DFT results

Within HSE, chromium incorporated on the carbon sublattice in 3C-SiC [F4̄3m] (defect charge +1, spin moment 3 μ_B, off-center Cr in a vacancy-interstitial-like configuration) is found to have a distance r(Cr–C) to the 3 nearest C atoms adjacent to Cr or to its site before relaxation of 2.12 Å, a longitudinal force constant between Cr and each of the 3 nearest C atoms neighboring it or its starting site of 6.4 eV/Å², a distance r(Cr–Si) to the 3 nearest Si atoms adjacent to Cr or to its site before relaxation of 2.19 Å, a longitudinal force constant between Cr and each of the 3 nearest Si atoms neighboring it or its starting site of 13.9 eV/Å², a Cr–Si distance (4th nearest Si among the neighbors of Cr and of its original site) of 3.11 Å and a stretching constant k(Cr–Si) for the 4th nearest Si among atoms neighboring Cr or its starting site of -2.1 eV/Å².